Calculated properties

Within r2SCAN+rVV10 on rescaled r2SCAN geometries, O trapped at a vacancy of N in Ta4N5 (I4/m) (the lowest of the inequivalent N sites, O next to 5 Ta and 1 N, including the vacancy's formation, O taken from H2O with release of H2, removed N referred to the pure element) (remark: not checked against measurements) is found to have an E_sol (no ZPE) of 1.08 eV and a dissolution energy with r2SCAN zero-point correction of 0.85 eV.
OH-terminated a-Al2O3 with 3.6 HF/nm² adsorbed (rearranged structure) (1.11 nm² surface cell) was studied in rev-vdW-DF2//r2SCAN+rVV10 (remark: a rebuilt layer, which a real surface needn't reach; one patch of a glass that a learned potential made), where its shift of the vacuum level from the unmodified surface, relative to the potential deep in the slab equals 0.81 eV.
A surface Hf atom (bonded to 3 O and 4 F, and to N of the adsorbate; 2.1 Å below the adsorbate-free surface's top heavy atom) beside intact adsorbed NH3 on F-terminated m-HfO2(-111) (18.3 F nm⁻²) (surface coverage 0.76 nm⁻²) was studied in r2SCAN ΔSCF on r2SCAN+rVV10 geometries (remark: its lab check passed, but had no case like this; the surface is metastable, as it has a lower form; a bond of the surface opens; less sure for a transition metal in a compound), where its Hf 4f7/2 core-level shift with respect to the substrate line equals 1.03 eV, its initial-state term of ΔEB(Hf 4f7/2) relative to the substrate line equals 0.76 eV and its final-state (screening) contribution to the Hf 4f7/2 binding energy shift from the substrate line equals 0.27 eV.
the exit-channel complex of the gas-phase PtCl2(CO)2 + Al(C2H5)3 → Pt(C2H5)Cl(CO)2 + Al(C2H5)2Cl ligand exchange (spin singlet) was studied in r2SCAN-D4//ωB97X-D3(BJ) (remark: not checked against measurements), where its H(298 K) − ΣH(free reactants, 298 K) equals -196.0 kJ/mol.
Within rev-vdW-DF2//r2SCAN+rVV10, the reaction O-H* + O-PO(OMe)2* → (O)2PO(OMe)* + MeOH (later ligand exchange; following O-H* + PO(OMe)3 → O-PO(OMe)2* + MeOH; the grafted P is bonded to one O of the surface) on a-SiO2 (4.1 OH/nm²) (1.45 nm² supercell) (remark: not checked against measurements; one patch of a glass that a learned potential made) is found to have a reaction energy to the separated products of 0.84 eV, a ΔE_rxn,sep at the best site found of 0.71 eV, a reaction energy with the products still adsorbed of 0.52 eV and an energy cost of releasing the product molecule from the surface into the gas phase of 0.33 eV.
Ge substituting for As at the Ga core of a 30° Shockley partial in AsGa (#216) (Burgers vector 1/6⟨112⟩, line along ⟨110⟩, glide plane (111), core structure: glide set, with its core atoms paired along the line, one defect per 16.0 Å of line) was studied in HSE06 on r2SCAN geometries (remark: not checked against measurements), where its ground-state charge of the core-segregated defect with EF at the middle of the band gap equals 1 e and its lowest-formation-energy charge state in the bulk crystal, EF at midgap equals -1 e.
Within harmonic transition-state theory on optB88-vdW//rev-vdW-DF2, the reaction cyclo[C(CH2CH)CHCHCHCH]* + O* → cyclo[C(CH2C)CHCHCHCH]* + OH* on Ir(100) (remark: the same calculation in rev-vdW-DF2 missed its lab check on barriers) is found to have a log10 kb (s⁻¹ per site, unit coverages) at 300 °C of 8.2.
Within PBEsol on r2SCAN geometries, the model's 7 W atoms bonded to eight W, one Al and one O in the electrode in a stack of W(110)/amorphous Al2O3/W(110) stack (remark: atoms' shifts narrowly missed their lab check; one small model of the interface; the stack has a lower, rebuilt form) is found to have an average initial-state W 4f core-electron binding energy shift (ΔCEBE) from the mean line in the electrode interior of 0.06 eV, a minimum initial-state W 4f binding energy minus the mean value inside the electrode of -0.06 eV and a highest initial-state W 4f chemical shift referenced to the mean peak position inside the electrode of 0.17 eV.
An O atom (bonded to 3 Ga at 1.83 to 1.93 Å) in amorphous-phase Ga2O3 (defect-free, melt-quenched sample 7) was studied in HSE06 on r2SCAN geometries (remark: such values missed their lab check; a learned potential made the glass), where its ¹⁷O NMR quadrupolar coupling parameter C_Q equals 5.70 MHz.
Within DFT (r2SCAN), an O atom (bonded to 1 In and 2 Ga; 3.86 Å from the defect) at interstitial H (charge -1; as H on metal; nearest metals In at 1.7 Å, Ga at 2.5 Å, Ga at 3.1 Å, Ga at 3.1 Å and In at 3.2 Å) in amorphous InGaZnO_x (In/Ga/Zn molar ratio 1/2/1) (remark: not checked against measurements; a learned potential made the glass; usually not the lowest form at this charge; without the cell's charged background, about 0.2 eV higher per unit of positive charge; with the core hole its sign may differ) is found to have an initial-state O 1s core-level shift (CLS) from the mean O binding energy in the defect-free film of 0.22 eV and an O 1s BE shift (initial state only, same atom, defective minus pristine) of -0.09 eV.
Within binary-encounter-Bethe (BEB) theory on G0W0 levels//ωB97X-D3(BJ), gaseous Sb(OEt)2 (name: diethoxoantimony) (remark: this method missed its lab check) is found to have a total electron-impact ionization cross section at the peak of 20.0 Å².
Randomly placed interstitial B atoms in Co (P63/mmc) (6.2 per 100 lattice sites, begun with parallel moments, atoms at rest, averaged over directions, two spin channels in parallel) was studied in PBEsol + Kubo-Greenwood (remark: not checked against measurements; spin mixing could raise it; functionals differ widely on it; many defects may have changed form on relaxing; not fully relaxed), where its residual electrical resistivity equals 25.2 μΩ·cm and its ρ_res/c (c = defect concentration) equals 4.0 μΩ cm per % of sites.
Mn on Si's site in zinc-blende SiGe (F-43m) (an ordered alloy, charge 0, spin 3/2, about C3v symmetry, nucleus: Si with 4 Ge at 2.40 Å, 7.84 Å from the atom with the most spin, mean of 6 alike) was studied in hybrid DFT (HSE06) (remark: may be spin-contaminated; sensitive to the k-mesh; the isotropic part lacks core polarization), where its ²⁹Si A-tensor principal component of least magnitude equals 0.37 MHz, its median-magnitude eigenvalue of A(²⁹Si) equals 0.42 MHz and its largest-magnitude principal component of A(²⁹Si) equals 2.23 MHz.
Be solute atom at a CSL interface of Cu(111) and Ru(0001) (areal solute density 1/0.72 nm⁻², commensurate 13:12 surface cells, θ = 16.1°, ε(Ru) = -2.7%, -2.7%) was studied in DFT (PBEsol) (remark: not checked against measurements; an idealized interface, with no sites tried inside the Ru), where its E_seg,min (from a bulk Cu substitutional site, negative if bound) equals -0.26 eV.
the reaction Si2H6* → SiH3SiH2* + H* on Ni-terminated δ-Ni2Si(100) (axes b < a < c) precovered with 5.7 Cl per nm² (surface cell area 1.05 nm²) was studied in harmonic transition-state theory on optB88-vdW//rev-vdW-DF2 (remark: the same calculation in rev-vdW-DF2 missed its lab check on clean surfaces' barriers; the barrier may be too high, as the path starts above the reactants' lowest state; the saddle has no imaginary mode on a rigid slab), where its log10 of the reactive uptake coefficient at 300 °C, excluding site blocking by the layer equals 0.0.
Within rev-vdW-DF2, CH3CCH* on Si/Ti-terminated Ti5Si3(0001) (remark: the program warned about an electronic state) is found to have a shortest C-Si distance (adsorbate C, surface Si) of 1.95 angstrom, a shortest C-Ti distance (adsorbate C, surface Ti) of 2.09 angstrom, a longest C-H bond length in the adsorbate of 1.13 angstrom and a longest intra-adsorbate C-C bond length of 1.52 angstrom.
Within optB88-vdW//rev-vdW-DF2, the reaction HCl* → Cl* + H* on Si-terminated CoSi2(111) precovered with 9.9 Cl per nm² (surface cell area 1.12 nm²) (remark: the same calculation in rev-vdW-DF2 missed its lab check on clean surfaces' barriers; the surface itself rearranges; the layer rearranges into a lower form than its reference; the layer has a lower arrangement that the search missed; counts from the reactant's rearranged layer; may include a further rebuilding of the surface) is found to have an activation barrier relative to the adsorbed reactant of 1.17 eV.
the reaction Ru(C2H5)Cp(CO)2* → RuCp(CO)2* + C2H5* on Ru(10-15) precovered with 8.9 O per nm² (surface cell area 1.69 nm²) was studied in r2SCAN+rVV10//rev-vdW-DF2 (remark: the same calculation in rev-vdW-DF2 missed its lab check on clean surfaces' barriers; the layer has a lower arrangement that the search missed; the program warned about an electronic state; the layer rearranges into a higher form than its reference, and a lower one may exist; the search may have missed a lower arrangement of the layer), where its ETS − E(gas-phase reactant) equals -1.19 eV.
Within LC-ωPBE-D3(BJ)/SMD//B3LYP-D4, the aqueous cleavage of the Si-O bond of Si(OH)3-OB(OH)3⁻ (a cluster model of borosilicate glass) by F⁻ with NH4⁺ (3 further explicit waters, etchant at 1 mol/L, its parts already together, associative path) (remark: this method missed its lab check; the change with temperature is unreliable) is found to have a log10 of the Eyring rate constant per bond (s⁻¹) at 80 °C and 1 M preassociated etchant of 3.0.
Within r2SCAN-D4//ωB97X-D3(BJ), the protonolysis reaction MoF5I(g) + HI(g) → MoF4I2(g) + HF(g) (remark: the same calculation in ωB97M-V missed its lab check on transition metals' reaction enthalpies) is found to have a ΔH_rxn at 298 K of 18.7 kJ/mol.
Within HSE06 on r2SCAN geometries, an In atom (bonded to 6 O at 2.09 to 2.38 Å) in amorphous oxide of In and Zn in the atomic ratio 5:1 (defect-free, melt-quenched sample 6) (remark: such values missed their lab check, which had only other elements; a learned potential made the glass) is found to have a ¹¹⁵In NMR quadrupolar coupling parameter C_Q of 305 MHz.
Within TASK, V_O near the SiO2/4H-SiC(1-100) interface (2-coordinated site (all Si) in amorphous SiO2, 5.5 Å away from interface 1) (remark: one site in one model; the same calculation in HSE06 missed its lab check) is found to have a thermodynamic transition level ε(+2/0) relative to the 4H-SiC valence band maximum of 0.33 eV.
NbSi2 (#180) (C40 phase, under uniaxial tensile stress along [0001]) was studied in DFT (r2SCAN), where its separation of the neighboring silicon atoms pulled apart most under tensile loading to 12.5% strain equals 2.798 angstrom and its separation of the neighboring silicon atoms pulled apart most under tensile loading to 15% strain equals 2.846 angstrom.
Within DFT (r2SCAN), substitutional Ge on the Zr site in amorphous Zr41Si11N48 (arithmetic mean over sites) (remark: not checked against measurements; a learned potential made the glass) is found to have a site-substitution energy against elemental bulk Ge and Zr of 4.31 eV.